DFT results

* LuSc$_{2}$S$_{4}$ (C2/m, monoclinic): PBEsol mean atomic volume 20.1 Å³/atom
* Mg$_{2}$HgP$_{2}$ (P3m1, trigonal): PET-OMAD-S (machine-learned potential) elastic constant C$_{44}$ 22.58 GPa, Voigt-Reuss-Hill Poisson ratio ν$_{VRH}$ 0.349, polycrystalline longitudinal sound velocity 4.156 km s⁻¹, transverse sound velocity v$_{t}$ of the polycrystalline aggregate 1.999 km s⁻¹, Debye characteristic temperature from elastic data 248.4 K
* ordered In$_{0.5}$Al$_{0.5}$P (R3m, rhombohedral): SevenNet-0 (machine-learned potential) mean atomic volume 23.4 Å³/atom
* GaAl$_{2}$Sb$_{3}$ (Pmn2$_{1}$, orthorhombic): PBEsol (remark: without LO-TO splitting) top zone-centre optical mode 327 cm-1
* LaMnSbO6 (P312), -2% biaxial strain in the (10-10) plane: r2SCAN (remark: without LO-TO splitting) top zone-centre optical mode 708 cm-1
* Ba$_{2}$MgSbO$_{6}$ (Fm-3m, cubic): PBEsol ΔH$_{f}$ -2.32 eV/atom
* RhAlBr$_{6}$ (C2, monoclinic), in the RhAlCl$_{6}$ lattice: PBEsol+DMFT largest persistent d-electron local moment in the paramagnet 0.000 μB, largest unscreened (instantaneous) d-shell local moment 1.120 μB
* Nb$_{4}$Ni (C2/m, monoclinic): PBEsol Debye characteristic temperature from elastic data 336.9 K
* MgAl$_{2}$HfO$_{6}$ (R3, rhombohedral): PBEsol elastic constant C$_{33}$ 272.4 GPa, elastic constant C$_{44}$ 99.01 GPa, Voigt-Reuss-Hill Poisson ratio ν$_{VRH}$ 0.268, polycrystalline longitudinal sound velocity 7.327 km s⁻¹, transverse sound velocity v$_{t}$ of the polycrystalline aggregate 4.124 km s⁻¹, Debye characteristic temperature from elastic data 640.0 K
* As$_{3}$AlN$_{3}$P (P3m1, trigonal): PBEsol DOS near E$_{F}$ (about ±0.2 eV) 0.257 states/eV per atom
* Cu$_{2}$CdSiSeTe$_{3}$ (Cm, monoclinic): evGW0@r2SCAN calculated band gap E$_{g}$ 0.92 eV
* BaHBrCl (Pm, monoclinic), biaxially strained by +0.5% in the (001) plane: r2SCAN lattice constant a 5.356 Å, b 5.405 Å, c lattice constant 7.550 Å, ρ 3.854 g cm⁻³, average nearest-neighbor distance ⟨d$_{NN}$⟩ 2.522 Å, smallest first-neighbour distance of barium 3.252 Å